We ran r²SCAN on monoclinic Sr2Cu(SeO3)2Cl2 (P21/c) and found that its energy above hull (E_hull) is 4 meV/atom, its E_coh per atom is 4.25 eV/atom and its ρ_calc is 4.42 g cm⁻³.
We ran r²SCAN on orthorhombic Sc5TiRu6 (Cmmm) and found that its V/N is 16 Å³/atom.